| Crystal | Symmetry | Case | Functional | Surface energy per unit area [J m⁻²] |
|---|---|---|---|---|
| (001)-oriented Ir2Ni surface | Immm, No. 71 | thickness t = 11.7 Å | DFT-PBEsol | 3.8 |